{"formula": "kesterite-type Cu2SiTe4Zn", "case": "neutral point defect V_Si", "xc": "r2SCAN+rVV10", "change in net spin moment caused by a single vacancy [μ_B]": 0.00}
{"formula": "LaTe3Y", "sg": "Fddd, orthorhombic", "xc": "HSE", "E_form [eV atom⁻¹]": -1.7}
{"formula": "Fe23O25", "sg": "P-1", "xc": "r2SCAN+U", "rigidity modulus [GPa]": 68, "modulus of elasticity in tension [GPa]": 179, "expt.": "Fe0.92O (alloy, rock salt, Fm-3m): shear modulus 46.1 GPa (298 K, Hill average of single-crystal constants, resonance)"}
{"formula": "6H-perovskite Ba3Ir2MgO9", "xc": "GGA-PBEsol", "net magnetic moment μ [Bohr magnetons per atom]": 0.0}
{"formula": "H2Mg3O12Si4", "sg": "P-1, triclinic", "xc": "r2SCAN+rVV10", "rigidity modulus [GPa]": 35, "modulus of elasticity in tension [GPa]": 87}
{"formula": "La3P4Pd4", "sg": "Immm, orthorhombic", "xc": "RPBE", "remark": "−0.43 eV on another face", "E_ads(H) from RPBE [eV]": -0.642}
{"formula": "C2GaZr3", "sg": "P63/mmc, hexagonal", "case": "dilute Cu dopant", "xc": "r²SCAN", "solution energy of Cu relative to its pure element [eV]": 1.00, "solution enthalpy ΔH_sol of Cu at the solid solubility limit [eV]": 1.09, "relaxation volume of the Cu solute [Å³]": -2.3, "enthalpy of solution at saturation relative to that from the pure element [eV]": 0.09}
{"formula": "BiInTe", "sg": "Pnma, orthorhombic", "xc": "r2SCAN+rVV10", "K_0 [GPa]": 19}
{"formula": "Cu2FeO4", "sg": "Imma, orthorhombic", "case": "(013)-oriented surface", "xc": "r2SCAN+U+rVV10", "remark": "may be polar", "surface energy σ [J/m^2]": 1.3}
{"formula": "NbPdGe", "sg": "Pnma", "case": "(111) surface", "xc": "r2SCAN+rVV10", "work function φ [eV]": 4.4}
{"formula": "As3PSn2Zn2", "sg": "C2, monoclinic", "xc": "r²SCAN", "net magnetic moment μ [Bohr magnetons per atom]": 0.0}
{"formula": "Bi2GeS4", "sg": "R-3m, rhombohedral", "xc": "HSE06 with spin-orbit coupling", "HSE06 direct–fundamental gap difference including SOC [eV]": 0.02, "decrease in the HSE06 bandgap on including SOC [eV]": 0.49}
{"formula": "Mg6Se5S", "sg": "C2/m", "xc": "r2SCAN+rVV10", "elongation of the equilibrium crystal shape": 1, "flatness of the equilibrium crystal shape": 1, "largest {hkl} Wulff area fraction [%]": 67, "average surface energy of the equilibrium crystal shape [J/m^2]": 0.528, "formation energy of a 5-nanometer particle [eV atom⁻¹]": -1.407, "sphericity (Wulff construction)": 0.81}
{"formula": "MgNi2Sb", "sg": "P63/mmc, hexagonal", "case": "(20-23)-oriented surface, nonmagnetic calculation", "xc": "r²SCAN", "surface energy σ [J/m^2]": 1.3}
{"formula": "Sc2OsRh", "sg": "Fm-3m", "case": "(331) surface", "xc": "GGA-PBEsol", "surface energy σ [J/m^2]": 2.3}
{"formula": "IrSiZr", "sg": "Pnma, orthorhombic", "xc": "r2SCAN+rVV10", "E_form [eV atom⁻¹]": -1.2}